Q: What does DFT-PBEsol give for FeNi9V2 [Immm]?
A: The energy of mixing from VNi3 and FeNi3 in the I4/mmm structure is 12.95 meV/atom, the Poisson's ratio (Hill average) is 0.300, the longitudinal speed of sound in a polycrystal is 6.529 km/s, the transverse speed of sound in a polycrystal is 3.490 km/s and the elastic Debye temperature is 526.7 K.

Q: What does DFT (r2SCAN) give for PtRu [Pm-3m]?
A: The volume is 14.7 Å³ per atom.

Q: What does SevenNet-0 (machine-learned potential) give for CaLa2Li3 [P4/mmm]?
A: The volume is 29.0 Å³ per atom.

Task: estimate the mBEEF result for Ag2Ga2SeTe3 [C2].
Answer: calculated band gap 0.66 eV

Task: estimate the DFT (r2SCAN) result for Hf2Zr2N3 [I4/mmm].
Answer: calculated band gap 0.00 eV

Task: estimate the DFT (r2SCAN) result for GaNaSSe [I212121].
Answer: lowest optical phonon at the zone centre (negative if imaginary) 71.50 cm⁻¹

Q: What does hybrid DFT (HSE06) give for GaInSe2 [R3m]?
A: The calculated smallest direct gap is 0.999 eV.

Q: What does OFR2 give for La3Zn3Si2Ge [R32]?
A: The volume is 22.2 Å³ per atom.

Task: estimate the hybrid DFT (HSE06) result for O6Ta2Zn [C2/m] (remark: doubtful).
Answer: hole mass (harmonic mean over directions) 1.891 m_e

Task: estimate the DFT-PBEsol result for Ti6In2O [P4/mmm].
Answer: resistivity at 300 K 99.9 μΩ cm

Q: What does DFT-PBEsol give for RbNaMgO2 [C2/c] (remark: doubtful)?
A: The hole mass (harmonic mean over directions) is 5.614 m_e.

Q: What does DFT-PBEsol give for WRh [P4/mmm]?
A: The elastic constant C13 is 211.5 GPa, the elastic constant C33 is 539.5 GPa, the elastic constant C44 is 208.5 GPa, the Drude plasma energy (mean over directions) is 7.234 eV, the Drude plasma energy (in the basal plane) is 7.447 eV and the Drude plasma energy (along c) is 6.787 eV.

Task: estimate the rVV10 result for CdSnTe2 [P3m1] (-1.5% equibiaxial strain in (0001)).
Answer: lowest optical phonon at the zone centre (negative if imaginary) 13.95 cm⁻¹

Task: estimate the MACE-MPA-0 (machine-learned potential) result for Li2TlP [Fm-3m].
Answer: energy of formation -0.31 eV per atom

Task: estimate the hybrid DFT (HSE06) result for AsBrCaMg [P4/nmm].
Answer: calculated smallest direct gap 2.314 eV

Q: What does DFT (r2SCAN) give for Be2Li3NaS2Te2 [Cm]?
A: The energy of formation is -1.04 eV per atom.

Task: estimate the GAM result for Re3S5Te3Ti [P3m1].
Answer: density of states within about 0.4 eV of the Fermi level 0.832 states/eV per atom

Task: estimate the DFT (r2SCAN) result for BeHgCdTe3 [Imm2].
Answer: calculated band gap 0.99 eV

Task: estimate the PBEsol+D3(BJ) result for Br3ClCu2 [Pm].
Answer: net moment 0.06 μB per atom

Q: What does DFT (r2SCAN) give for AlGeSi6 [R3]?
A: The density of states within about 0.2 eV of the Fermi level is 0.212 states/eV per atom.

Task: estimate the PET-OMat-S+D3(BJ) (machine-learned potential) result for GeLi2S2Se2Sr [C2] (-1% equibiaxial strain in (001)).
Answer: volume 21.6 Å³ per atom

Task: estimate the DFT-PBEsol result for CMo2 [R-3m].
Answer: energy of formation -0.14 eV per atom
When CMo2 (β, hexagonal, P63/mmc) is measured, the formation enthalpy is -46 kJ/mol (298 K).

Task: estimate the EV93 result for BaSrAuAs [F-43m].
Answer: mean electron mass 0.16 electron masses

Q: What does r2SCAN+SOC give for B4VZr [P6/mmm]?
A: The energy of formation is -0.88 eV per atom.

Task: estimate the DFT-PBEsol result for HfO8Si2Sn [C2/m].
Answer: calculated band gap 2.82 eV

Q: What does WC give for AlCMoTa [P-6m2] (remark: doubtful: it includes the strain energy of another functional's geometry)?
A: The energy of formation is -0.39 eV per atom.

Task: estimate the hybrid DFT (HSE06) result for Cs5F4H [C2/m].
Answer: calculated band gap 4.69 eV

Q: What does PBEsol on HSE06 bands+SOC give for Al2As3Ga [I-4m2] (ε_[001] = -2%, uniaxial)?
A: The electron mobility at 300 K (mean over directions) is 469.9 cm²/(V s), the electron mobility at 300 K (along the stress) is 173.6 cm²/(V s), the electron mobility at 300 K (across the stress, on average) is 618.1 cm²/(V s), the hole mobility at 300 K (mean over directions) is 403.1 cm²/(V s), the hole mobility at 300 K (along the stress) is 540.5 cm²/(V s) and the hole mobility at 300 K (across the stress, on average) is 334.4 cm²/(V s).

Q: What does SevenNet-l3i5+D3(BJ) (machine-learned potential) give for BaCaO6Zr2 [Imm2]?
A: The volume is 14.2 Å³ per atom.

Task: estimate the BEEF-vdW result for TiAlH6 [R-3] (remark: doubtful: it relaxed to a cell whose proportions differ from the given one's by over 8%).
Answer: density of states within about 0.2 eV of the Fermi level 0.716 states/eV per atom

Q: What does PET-OMAD-S (machine-learned potential) give for Ir (-1.6% equibiaxial strain in (111))?
A: The energy relative to the unstrained cell is 21.29 meV/atom and the mean in-plane stress, positive in tension is -15.57 GPa.

Task: estimate the hybrid DFT (HSE06) result for CuScSn [P63mc].
Answer: lowest optical phonon at the zone centre (negative if imaginary) 98.25 cm⁻¹